Simulation summary

Formula  Symmetry  System  Theory  Specific surface energy [J m⁻²]
hexagonal Ir3Lu5(11-22) slab  P63/mcm  -  DFT (r2SCAN)  1.23
Ni2Si  Pnma  (210) surface, no spin  DFT (r2SCAN)  1.88